DFT results

Calculations on Si at the Σ5 symmetric tilt grain boundary on the (210) plane with [001] tilt axis in fcc Al (one solute atom per 0.89 nm²) with r²SCAN (remark: not checked against measurements) yield a solute segregation energy at the fracture surface, lowest-energy site of both surfaces, relative to a substitutional site in bulk Al (negative means attraction to the surface) of -0.58 eV.